Calculated properties

Formula & Space group & Method & Density of states within about 0.2 eV of the Fermi level [states/eV per atom] \\
\hline
Sc$_2$Cu$_2$In & P4/mbm, #127 & LDA & 0.660 \\